First-principles data

tetragonal RaTiN2 [#129]
functional: DFT-r2SCAN
net magnetic moment: 0.00 μB/atom

cubic Cs2NiBr6 [#225]
functional: r2SCAN+rVV10
net magnetic moment: 0.00 μB/atom

trigonal NiPd2Te6 [#162]
functional: r2SCAN+rVV10
net magnetic moment: 0.00 μB/atom

tetragonal BaNiSn2Sb [#107]
functional: DFT-r2SCAN
net magnetic moment: 0.00 μB/atom

tetragonal BaTmCuFeO5 [#99]
functional: DFT-r2SCAN
remark: 4f moments left out
net magnetic moment: 0.00 μB/atom

tetragonal Tb3Rh4In [#123]
functional: DFT-r2SCAN
remark: 4f moments left out
net magnetic moment: 0.00 μB/atom

rhombohedral Cs2Mg(CO3)2 [#166]
functional: DFT-r2SCAN
net magnetic moment: 0.00 μB/atom

cubic Y4As3Se [#221]
functional: DFT-r2SCAN
net magnetic moment: 0.00 μB/atom